Simulation summary

## Sr2La4Sn3O2 in I4/mmm, neutral H interstitial, 33-atom cell, from the pure elements
DFT-HSE06 results
remark: doubtful: it includes the strain energy of another functional's geometry
formation energy: 0.25 eV

## scandium nickel borocarbide (ScNi2B2C), (100) film, about 8 Å thick (on the ordered crystal's own axes), with Co for the outermost Ni
DFT-r2SCAN results
WF: 4.52 eV